Computed values

Task: estimate the LDA result for W4Pd5Pt3 [C2] (remark: doubtful: it includes the strain energy of another functional's geometry).
Answer: formation energy -0.23 eV/atom

Task: estimate the r2SCAN result for AlPd2Ta [P6_3/mmc].
Answer: formation energy -0.47 eV/atom

Q: What does PBEsol give for NbV5C2As2 [Amm2]?
A: The formation energy is -0.58 eV/atom.

Q: What does r2SCAN-L give for Mo2S8Sn [C2/m] (remark: doubtful: it includes the strain energy of another functional's geometry)?
A: The formation energy is -0.30 eV/atom.

Task: estimate the PET-OMat-S (machine-learned potential) result for Al2AsGa2N3 [P3m1].
Answer: formation energy -0.54 eV/atom

Task: estimate the PBEsol result for Pb2Cd2S3Se [Pmm2].
Answer: formation energy -0.41 eV/atom

Task: estimate the WC result for Ni3PtSr2 [R-3m].
Answer: formation energy -0.25 eV/atom

Task: estimate the TM result for C6H8Ga2O4 [P-1] (remark: doubtful: it includes the strain energy of another functional's geometry).
Answer: formation energy -0.56 eV/atom

Task: estimate the SevenNet-l3i5 (machine-learned potential) result for AgCu7O4 [C2/m].
Answer: formation energy -0.40 eV/atom

Task: estimate the vdW-DF2 result for Mg2NiPt9 [P4/mmm] (remark: doubtful: it includes the strain energy of another functional's geometry).
Answer: formation energy -0.31 eV/atom

Q: What does r2SCAN give for O4WY [Cmmm]?
A: The formation energy is -2.85 eV/atom.

Q: What does MACE-MPA-0+D3(BJ) (machine-learned potential) give for CuS2Sc [R-3m]?
A: The formation energy is -1.25 eV/atom.